DFT results

Task: estimate the BEEF-vdW result for Rh4Co in R-3m, No. 166.
Answer: total magnetic moment per atom 0.40 μ_B/atom

Q: What does TPSS give for the Sn_Sb defect in LiCa3SbO6 in R-3c, No. 167 (substituted fraction x = 1/4)?
A: The net spin magnetisation per cell is 0.999 μ_B and the largest local spin magnetic moment μ_spin is 0.071 μ_B.

Q: What does r2SCAN meta-GGA give for the V_Al^× defect in Heusler HfCu2Al (32 atoms/cell)?
A: The average outward breathing displacement of the defect's nearest neighbours is 0.008 Å and the greatest distance moved by any host atom is 0.038 Å.

Q: What does OFR2 give for the (100) facet of SrAgZnSi2 in I-4m2, No. 119 (8.5 Å thick film)?
A: The work function φ is 3.55 eV.

Q: What does PBEsol+D3 give for the (11-20) facet of NaLuPo2 in R-3m, No. 166 (4.4 Å thick film) (remark: doubtful: it includes the strain energy of another functional's geometry)?
A: The specific surface energy is 0.59 J/m^2.

Q: What does r2SCAN meta-GGA give for Mo2Co5Rh in Amm2?
A: The DOS near E_F (about ±0.4 eV) is 0.694 states/eV per atom, the spin polarisation of the electronic states near the Fermi level is 6.03 % and the largest local spin magnetic moment μ_spin is 0.952 μ_B.

Q: What does DFT (PBEsol) give for Pd3Ag2Sn in C2/m, No. 12?
A: The DOS near E_F (about ±0.4 eV) is 0.291 states/eV per atom.

Task: estimate the r2SCAN meta-GGA result for Ti8Al7Ge in Imma, No. 74 (dopants far apart).
Answer: closest separation of the Ge atom pair 4.911 Å